When Tl2MnCoI6 in P-3m1 is calculated with DFT-PBE, the E_form is -0.5 eV per atom.
We ran PET-MAD-S 1.6+D3(BJ) (machine-learned potential) on AlGaIn2P4 in #25 and found that its E_form is -0.5 eV per atom.
We ran DFT (LDA) on SnNbTe4 in #156 (remark: doubtful: it includes the strain energy of another functional's geometry) and found that its E_form is -0.1 eV per atom.
When TaSi4C2Ge3 in #160 is calculated with DFT-r2SCAN (remark: doubtful: it includes the strain energy of another functional's geometry), the E_form is 0.3 eV per atom.
We ran DFT-PBE on ordered Sn0.5Ge0.5Se in #99 (remark: doubtful: it includes the strain energy of another functional's geometry) and found that its E_form is -0.1 eV per atom.
We ran rev-vdW-DF2 on Sc2Ge2Te5 in #164 and found that its E_form is -0.7 eV per atom.
We ran MACE-MPA-0+D3(BJ) (machine-learned potential) on Hf3TiO8 in P-4m2 and found that its E_form is -3.6 eV per atom.
When InAgKCsCl6 in #131 is calculated with PET-MAD-S 1.6 (machine-learned potential), the E_form is -1.6 eV per atom.
When Co2SmC2 in #70 is calculated with DFT-PBE, the E_form is -0.1 eV per atom.
When Mn3CdTe4 in #164 is calculated with DFT-PBE (remark: not the ground state), the E_form is -0.1 eV per atom.
When Bi2Pb2Se5 in #164 is calculated with DFT (LDA), the E_form is -0.4 eV per atom.
When AlPbS2F in #123 is calculated with DFT-PBEsol, the E_form is -1.4 eV per atom.
We ran DFT-PBEsol on Cu4NbTi in #216 and found that its E_form is 0.0 eV per atom.
We ran DFT-r2SCAN on AlLuLa2O6 in #146 and found that its E_form is -3.5 eV per atom.
We ran PBE+D3(BJ) on In2CuAg5 in #6 and found that its E_form is 0.0 eV per atom.
We ran DFT-r2SCAN on SnTiSr2O6 in #123 and found that its E_form is -3.0 eV per atom.
When Sn2NiCuAg4 in #25 is calculated with MACE-MPA-0 (machine-learned potential), the E_form is 0.0 eV per atom.
When CdRuP2 in R3m is calculated with DFT-PBE, the E_form is 0.1 eV per atom.
When Zr4S3Se3Te2 in #6 is calculated with PBE+D3(BJ), the E_form is -1.2 eV per atom.
When Al3La3N2O6 in #8 is calculated with PBEsol+D3 (remark: doubtful: it includes the strain energy of another functional's geometry), the E_form is -2.8 eV per atom.
We ran DFT-PBEsol on ordered Hf0.625Zr0.375N in #8 and found that its E_form is -2.0 eV per atom.
We ran DFT-PBEsol on CdSc2SnO6 in P-6m2 and found that its E_form is -2.3 eV per atom.
We ran DFT-PBEsol on InSc2Y3N6 in #156 and found that its E_form is -1.6 eV per atom.
We ran DFT-PBEsol on Tl3AsSe3 (thallium arsenic selenide) in #160 and found that its E_form is -0.3 eV per atom.